Relaxed structures from a DFT study of gaseous As(NHMe)3; name: tris(methylamino)arsine

They can include metastable forms and fragments. An ion may have rearranged or come apart. Learned potentials proposed many of the starting structures.

The neutral form of As(NHMe)3 (1 As, 3 C, 12 H and 3 N atoms, singlet), relaxed in ωB97X-D3(BJ):
19
pbc="F F F"
As -0.164 0.136 -1.079
C -2.784 0.211 -0.076
N -1.56 -0.585 -0.096
H -3.26 0.343 -1.067
H -2.554 1.211 0.322
H -3.522 -0.254 0.598
H -1.732 -1.526 -0.43
C 0.567 1.159 1.501
N 0.2 1.471 0.128
H 0.464 2.05 2.142
H 1.601 0.777 1.611
H -0.122 0.392 1.884
H 0.744 2.218 -0.28
C 2.303 -1.211 -1.108
N 0.928 -1.275 -0.633
H 2.309 -0.963 -2.181
H 2.796 -2.191 -0.997
H 2.926 -0.456 -0.589
H 0.861 -1.508 0.35

The cation of As(NHMe)3 (1 As, 3 C, 12 H and 3 N atoms, charge +1, doublet), relaxed in ωB97X-D3(BJ):
19
pbc="F F F"
As 0.344 -0.894 0.144
C 0.22 0.303 2.715
N -0.486 -0.044 1.479
H -0.248 1.197 3.152
H 1.268 0.546 2.487
H 0.201 -0.509 3.457
H -1.462 -0.297 1.583
C 1.163 1.803 -0.399
N 1.01 0.424 -0.873
H 1.289 2.452 -1.277
H 0.253 2.103 0.136
H 2.035 1.936 0.262
H 1.746 0.116 -1.5
C -1.215 -1.312 -2.235
N -1.019 -1.578 -0.805
H -0.516 -1.872 -2.877
H -1.096 -0.237 -2.423
H -2.242 -1.607 -2.495
H -1.244 -2.529 -0.532
